Simulation summary

titanium(III) nitride [Fm-3m], ordered alloy formed by replacing 1 out of every 8 Ti atoms with Cu, neutral Ti7CuN8 cell of symmetry R3m, in tension along [100], other stresses relaxed by r2SCAN meta-GGA (remark: the cell distorts with no load, and only one orientation of that was followed) -> distance between the Cu-N neighbours that the load stretches most (at 0% tensile strain) 2.384 Å, distance between the Cu-N neighbours that the load stretches most (at 1% tensile strain) 2.479 Å, distance between the Cu-N neighbours that the load stretches most (at 2.5% tensile strain) 2.594 Å, distance between the Cu-N neighbours that the load stretches most (at 5% tensile strain) 2.742 Å, distance between the Cu-N neighbours that the load stretches most (at 6.2% tensile strain) 2.811 Å, distance between the Cu-N neighbours that the load stretches most (at 7.5% tensile strain) 2.875 Å